{"formula": "HgTlF6", "sg": "P-1", "xc": "PET-MAD-S 1.6 (machine-learned potential)", "remark": "doubtful: it includes the strain energy of another functional's geometry", "heat of formation [eV per atom]": -1.59}
{"formula": "MoRuCu", "sg": "I4mm", "xc": "DFT-r2SCAN", "heat of formation [eV per atom]": 0.16}